DFT results

cubic Mn3CrO6 [Ia-3, #206] by r2SCAN+U => EFM − E_min (minimum over collinear and non-collinear orders) 1 meV per magnetic atom
orthorhombic YMn2CmO3Se2 [C222, #21] by r2SCAN meta-GGA => EFM − E_min (minimum over collinear and non-collinear orders) 156 meV per magnetic atom
cubic Mn3Fe4F18 [I-43m, #217] by r2SCAN+U+rVV10 => EFM − E_min (minimum over collinear and non-collinear orders) 63 meV per magnetic atom
Cu3Au-type Mn3Ge by r2SCAN meta-GGA => EFM − E_min (minimum over collinear and non-collinear orders) 239 meV per magnetic atom
Nb2MnCoSi2 [Pmc21] by r2SCAN meta-GGA => EFM − E_min (minimum over collinear and non-collinear orders) 32 meV per magnetic atom
Cu3WO6 [Pa-3] by r2SCAN+U => EFM − E_min (minimum over collinear and non-collinear orders) 15 meV per magnetic atom
monoclinic Bi14Fe12O39 [C2, #5] by r2SCAN+rVV10 => EFM − E_min (minimum over collinear and non-collinear orders) 270 meV per magnetic atom
rhombohedral NiIn2Te4 [R-3m, #166] by r2SCAN+rVV10 => EFM − E_min (minimum over collinear and non-collinear orders) 99 meV per magnetic atom